Crystal & Symmetry & Theory & Result \\
\hline
tetragonal HfMnAl$_{5}$ & P4/mmm & r2SCAN meta-GGA & density of states at the Fermi level 0.27 per eV per atom \\
tetragonal Mg$_{4}$SnSb & P4/mmm & r2SCAN meta-GGA & mean Bader effective charge Q$_{B}$ of Mg 1.47 e; mean Bader effective charge Q$_{B}$ of Sn -3.17 e; mean Bader effective charge Q$_{B}$ of Sb -2.70 e \\
PrNiSb2 & P4/nmm & r2SCAN meta-GGA & real permittivity ε′ at 633 nm -0.46; imaginary part of the relative permittivity at 633 nm 10 \\
Ba8RhAu2Sb & P2/m & r2SCAN meta-GGA & density of states at the Fermi level 0.60 per eV per atom \\
SrPdGaGe2 & I-4m2 & r2SCAN meta-GGA & Pd quadrupolar coupling magnitude 53.6 MHz; Pd NQR frequency ν$_{NQR}$ (highest line) 16.1 MHz; V$_{zz}$ at the Ga nucleus -4.41 ×10²¹ V/m²; EFG asymmetry parameter η at the Ga site 0.00; Ga quadrupolar coupling magnitude 18.2 MHz; Ga NQR frequency ν$_{NQR}$ (highest line) 9.12 MHz \\
LaRh5SnP2 & P4/mmm & r2SCAN meta-GGA & color coordinate L* 76; CIE a* -2; b* (CIELAB color) -1; chroma in the CIE L*a*b* colour space 2 \\
orthorhombic AuZrTe$_{2}$ & Amm2 & r2SCAN+rVV10 & volume per atom 24.4 Å^3/atom \\
Ca(NH3)2Cl2 & Imma & r2SCAN+SOC & valence-band spin splitting Δ$_{v}$ 0.00 meV; valence-band linear Rashba/Dresselhaus spin-splitting coefficient 0.00 eV Å; spin splitting of the conduction band 0.00 meV; spin-splitting parameter α of the conduction band 0.00 eV Å \\
trigonal Ta$_{2}$NbSe$_{2}$S$_{4}$ & P3m1 & r2SCAN+rVV10 & D(E$_{F}$) with spin-orbit interaction 0.43 per eV per atom \\
monoclinic NaSnO(AsO$_{4}$) & C2/c & r2SCAN meta-GGA & volume per atom 12.8 Å^3/atom \\
triclinic Rb$_{2}$RuBr$_{2}$F$_{4}$ & P$\bar{1}$ & r2SCAN meta-GGA & separation of the two highest valence bands in the VBM spin channel 0.01 eV \\
orthorhombic RhPt$_{5}$Sn$_{2}$ & Pbam & r2SCAN meta-GGA & average volume of rhodium atoms by Bader partitioning 15.2 Å3; average volume of platinum atoms by Bader partitioning 17.3 Å3; average volume of tin atoms by Bader partitioning 13.6 Å3 \\
trigonal Pt$_{3}$AgAu$_{2}$ & P$\bar{3}$m1 & r2SCAN meta-GGA & mean interband ε″ (800–2500 nm) 34 \\
cubic In$_{3}$AlSb$_{4}$ & P$\bar{4}$3m & r2SCAN+rVV10 & number of electrons in occupied 5p states per Sb atom 3.5; occupied Sb 5p band center relative to the valence band maximum -2.53 eV \\
monoclinic Y$_{4}$Se$_{3}$S$_{2}$ & C2/m & r2SCAN+rVV10 & reflectance at a wavelength of 450 nm 14 %; reflectance at a wavelength of 550 nm 7 %; reflectance at a wavelength of 633 nm 8 %; reflectance at a wavelength of 650 nm 13 % \\
Y2Rh2Ga & Immm & r2SCAN meta-GGA & wavelength of the reflectance dip 510 nm; dip reflectivity R$_{dip}$ 43 % \\
tetragonal NiPd$_{2}$Pt & P4/mmm & r2SCAN meta-GGA & number of electrons in occupied 3d states per Ni atom 8.7; DOS-weighted average of E − E$_{F}$ over occupied Ni 3d states -2.17 eV; number of electrons in occupied 4d states per Pd atom 9.3; DOS-weighted average of E − E$_{F}$ over occupied Pd 4d states -3.03 eV; number of electrons in occupied 5d states per Pt atom 9.0; DOS-weighted average of E − E$_{F}$ over occupied Pt 5d states -2.89 eV \\
triclinic K$_{2}$C$_{5}$O$_{9}$N$_{8}$ & P$\bar{1}$ & r2SCAN meta-GGA & electron effective mass at 7° from the b axis 30 m0 \\
tetragonal MgIr$_{5}$Ga$_{4}$ & P4/mmm & r2SCAN meta-GGA & mean Bader effective charge Q$_{B}$ of Mg 1.63 e; mean Bader effective charge Q$_{B}$ of Ir -1.04 e; mean Bader effective charge Q$_{B}$ of Ga 0.89 e \\
rhombohedral Cs$_{2}$URe$_{3}$O$_{12}$ & R$\bar{3}$m & r2SCAN+U & E$_{form}$ -2.25 eV per atom \\
MgAl2Si6O16 & P1 & r2SCAN meta-GGA & energy above the convex hull 70 meV per atom; cohesive energy 6.31 eV per atom; crystal density 2.43 g/cm3 \\
orthorhombic Ba$_{2}$MgS$_{3}$ & Pnma & r2SCAN+rVV10 & average volume of barium atoms by Bader partitioning 27.0 Å3; average volume of magnesium atoms by Bader partitioning 6.1 Å3; average volume of sulfur atoms by Bader partitioning 35.0 Å3 \\
monoclinic KCuVCl$_{5}$ & C2/c & r2SCAN+U & electron effective mass m* 5.10 m0 \\
monoclinic PtCuAl & C2/m & r2SCAN meta-GGA & elastic stiffness constant C$_{46}$ -14.1 GPa \\